Calculated properties

With PET-OMat-S (machine-learned potential), we obtain for chalcopyrite SnZnP₂ (space group I4̄2d, no. 122) (-0.8% uniaxial strain along [001]) a strain energy of 0.289 meV atom⁻¹ and a uniaxial normal stress (compression negative) of -0.521 GPa.
With PBEsol, we obtain for BaGeSb (space group P6̄m2, no. 187) a lowest zone-centre optic mode frequency (negative when imaginary) of 67.10 cm^-1.